formula	space group	system	method	remark	result
β-Si3N4	-	B_{Si}–P_{Si} center, charge +1, spin 1/2, about C1 symmetry	r2SCAN on HSE06 geometries	-	net spin on all the B atoms -0.01 electrons; net spin on all the N atoms 1.02 electrons; net spin on all the P atoms 0.00 electrons; net spin on all the Si atoms -0.01 electrons
diamond cubic Si	Fd-3m	interstitial B, charge 0, spin 1/2, about Cs symmetry	PBEsol on HSE06 geometries	this charge is never the stable one	net spin on all the B atoms 0.26 electrons; net spin on all the Si atoms 0.74 electrons